DFT results

At the sX-LDA level, orthorhombic Hg3CdS2TeSe (space group Imm2, orthorhombic) (ordering with Imm2 symmetry, 50% of pairs unlike) (remark: doubtful: it includes the strain energy of another functional's geometry) shows an E − E(Amm2 ordering) of -6.902 meV/atom.
At the vdW-DF2 level, orthorhombic Cu3NiRuCo2 (space group Fmm2, orthorhombic) (ordering with I4mm symmetry, 0% of pairs unlike) (remark: doubtful: it includes the strain energy of another functional's geometry) shows an E − E(Amm2 ordering) of -31.08 meV/atom.
At the HSE06 level, triclinic Ru2NbTa3 (space group P-1, triclinic) (remark: doubtful: it includes the strain energy of another functional's geometry) shows an E − E(Amm2 ordering) of 1.892 meV/atom.
According to RPA@r2SCAN, orthorhombic Al3ScN4 (space group Amm2, orthorhombic) (ordered variant in C2) has an E − E(Amm2 ordering) of -0.320 meV/atom.
At the MS2 level, orthorhombic Pb3CdSSe3 (space group Immm, orthorhombic) (ordering with Imm2 symmetry, 42% of pairs unlike) (remark: doubtful: it includes the strain energy of another functional's geometry) shows an E − E(Amm2 ordering) of 0.519 meV/atom.
According to r2SCAN, orthorhombic GeSn3TeSe3 (space group Imma, orthorhombic) (ordering with Imma symmetry, 42% of pairs unlike) (remark: doubtful: the cells may differ in a second way, such as a distortion that only some of them made, so their differences needn't come from the stated change) has an E − E(Amm2 ordering) of 24.91 meV/atom.
At the HSE06 level, orthorhombic Sc2GaN3 (space group Cmcm, orthorhombic) (ordering with Cmcm symmetry, 67% of pairs unlike) (remark: doubtful: it includes the strain energy of another functional's geometry) shows an E − E(Amm2 ordering) of -1.389 meV/atom.
According to GFN1-xTB (tight binding), GaAl3SbPAs2 (space group Imm2) (Imm2 order with 100% unlike pairs) has an E − E(Amm2 ordering) of -3.849 meV/atom.
At the rMS-RPBEl level, orthorhombic Hg3PbTe4 (space group Amm2, orthorhombic) (ordered variant in Imm2) (remark: doubtful: it includes the strain energy of another functional's geometry) shows an E − E(Amm2 ordering) of 0.054 meV/atom.
According to HSE12s, orthorhombic Al3NiPt2Zr2Hf (space group Ima2, orthorhombic) (remark: doubtful: it includes the strain energy of another functional's geometry) has an E − E(Amm2 ordering) of -5.666 meV/atom.
According to r2SCAN+SOC, orthorhombic Ir2Ti4Si3Ge (space group Imma, orthorhombic) (remark: doubtful: it includes the strain energy of another functional's geometry) has an E − E(Amm2 ordering) of 3.842 meV/atom.
According to optPBE-vdW, monoclinic NiPtRu4 (space group Cm, monoclinic) (ordering with Cm symmetry, 50% of pairs unlike) (remark: doubtful: it includes the strain energy of another functional's geometry) has an E − E(Amm2 ordering) of 1.002 meV/atom.
According to vdW-DF3-opt1, CaMgZn2Se4 (space group Pm) (remark: doubtful: it includes the strain energy of another functional's geometry) has an E − E(Amm2 ordering) of -20.00 meV/atom.
At the BEEF-vdW level, orthorhombic Co4Ir2V3Ta (space group Pmc2_1, orthorhombic) (remark: doubtful: it includes the strain energy of another functional's geometry) shows an E − E(Amm2 ordering) of -13.02 meV/atom.
According to r2SCAN, orthorhombic HgAg2Yb3Ge3 (space group Ima2, orthorhombic) has an E − E(Amm2 ordering) of 3.958 meV/atom.
At the PBEsol level, monoclinic CoFeY2Ge4 (space group C2, monoclinic) (ordered variant in C2) (remark: doubtful: the cells may differ in a second way, such as a distortion that only some of them made, so their differences needn't come from the stated change) shows an E − E(Amm2 ordering) of -2.282 meV/atom.
According to HISS, orthorhombic Mo2Nb4Si3Ge (space group Immm, orthorhombic) (remark: doubtful: it includes the strain energy of another functional's geometry) has an E − E(Amm2 ordering) of -0.542 meV/atom.
According to HSE06, triclinic HgCd3SeS3 (space group P1, triclinic) has an E − E(Amm2 ordering) of 2.224 meV/atom.
At the vdW-DF3-opt2 level, orthorhombic Al3Cu2NiHfSc2 (space group Ima2, orthorhombic) (remark: doubtful: it includes the strain energy of another functional's geometry) shows an E − E(Amm2 ordering) of -3.108 meV/atom.
According to SCAN+rVV10, Sr2PdLiAs2 (space group Pmmn) (remark: doubtful: it includes the strain energy of another functional's geometry) has an E − E(Amm2 ordering) of 17.34 meV/atom.
At the RPA@r2SCAN level, Nb3VAu2 (space group C2/m) shows an E − E(Amm2 ordering) of -1.761 meV/atom.
At the HSE06 level, monoclinic ZnHgCd2Se4 (space group Pm, monoclinic) shows an E − E(Amm2 ordering) of -1.138 meV/atom.
At the r2SCAN+SOC level, SrCaPtCuAl4 (space group C2) (C2 order) (remark: doubtful: it includes the strain energy of another functional's geometry) shows an E − E(Amm2 ordering) of 2.739 meV/atom.